DFT results

Crystal; Symmetry; Functional; HSE06 independent-particle birefringence in the long-wavelength limit; Zero-frequency refractive index n(0) from HSE06 bands in the IPA
CsGe8H; P2_1/m; HSE06 with independent particles, at long wavelengths; 0.201; 3.48